AFQMC on cohesion (with the RPA's size correction) run on TlF₃ (space group R3̄c, no. 167) finished: atomisation energy per atom calculated with AFQMC = 3.10 eV/atom, relative correlation contribution to the cohesive energy = 42 %
AFQMC on cohesion (with the RPA's size correction) run on BrF₅ (space group I4, no. 79) finished: atomisation energy per atom calculated with AFQMC = 1.77 eV/atom, relative correlation contribution to the cohesive energy = 104 %
AFQMC on cohesion (with the RPA's size correction) run on CdSb₂O₆ (space group P3̄1m, no. 162) finished: atomisation energy per atom calculated with AFQMC = 4.09 eV/atom, relative correlation contribution to the cohesive energy = 53 %
AFQMC on cohesion (with the RPA's size correction) run on zabuyelite (Li₂CO₃) finished: atomisation energy per atom calculated with AFQMC = 5.23 eV/atom, relative correlation contribution to the cohesive energy = 33 %
AFQMC on cohesion (with the RPA's size correction) run on CuLiP₂N₄ (space group I4̄, no. 82) finished: atomisation energy per atom calculated with AFQMC = 4.57 eV/atom, relative correlation contribution to the cohesive energy = 50 %
AFQMC on cohesion (with the RPA's size correction) run on BeLiN (space group P2₁/c, no. 14) finished: atomisation energy per atom calculated with AFQMC = 4.33 eV/atom, relative correlation contribution to the cohesive energy = 33 %
AFQMC on cohesion (with the RPA's size correction) run on CuAgS (space group Cmcm, no. 63) finished: atomisation energy per atom calculated with AFQMC = 3.28 eV/atom, relative correlation contribution to the cohesive energy = 56 %